According to r2SCAN, a Ni-for-Ag substitution in La-Y-Ag-Zn compound LaYAgZn [No. 216] (1 out of 8) has a substitution energy of 0.12 eV.

At the PET-MAD-S 1.6 (machine-learned potential) level, a Cu-for-Ga substitution in lanthanum gallium germanide (LaGaGe) [No. 156] (1 out of 8) shows a substitution energy of 0.08 eV.